First-principles data

The (110) surface of PtRhScY (space group No. 99) (4.7 Å film) was studied in PET-OMAD-S (machine-learned potential), where its E_surf equals 1.16 J m⁻².
Within DFT-r2SCAN, the (100) surface of iron monoboride (space group No. 63) (8.5 Å film) (remark: doubtful: it includes the strain energy of another functional's geometry) is found to have an E_surf of 3.10 J m⁻².
Within DFT-PBEsol, the (100) surface of Ti2In5 (space group P4/mbm) (14.9 Å film) is found to have an E_surf of 1.31 J m⁻².
The (10-10) surface of La2Cu3Si (space group P63/mmc) (14.3 Å film) was studied in DFT-HSE06 (remark: doubtful: it includes the strain energy of another functional's geometry), where its E_surf equals 0.95 J m⁻².
The (10-10) surface of Al5Mn (space group No. 182) (4.1 Å film) was studied in PET-OMat-S (machine-learned potential), where its E_surf equals 1.35 J m⁻².
Within HISS, the (001) surface of V3Ti2C4 (space group No. 12) (6.3 Å film) (remark: doubtful: it includes the strain energy of another functional's geometry) is found to have an E_surf of 2.49 J m⁻².
The (010) surface of WVTaSi6 (space group No. 42) (4.0 Å film) was studied in DFT-r2SCAN, where its E_surf equals 2.26 J m⁻².
Within DFT-PBEsol, the (100) surface of Sc4SbTe3 (space group No. 139) (14.5 Å film) is found to have an E_surf of 0.43 J m⁻².
Within r²SCAN+rVV10, the (010) surface of Zn8Pt2Mn (space group No. 71) (7.0 Å film) (remark: not the ground state) is found to have an E_surf of 1.16 J m⁻².
Within DFT-HSE06, the (10-10) surface of SnPtY (space group No. 189) (12.9 Å film) (remark: doubtful: it includes the strain energy of another functional's geometry) is found to have an E_surf of 1.39 J m⁻².
The (101) surface of CuAu4 (space group No. 139) (5.7 Å film) was studied in MACE-MPA-0 (machine-learned potential), where its E_surf equals 0.71 J m⁻². When Cu0.2Au0.8 (alloy) is measured, the mean surface energy is 1.14 J/m² (1123 K).
Within DFT (LDA), the (010) surface of Bi4S5Se (space group No. 12) (4.0 Å film) (remark: doubtful: it includes the strain energy of another functional's geometry) is found to have an E_surf of 0.33 J m⁻².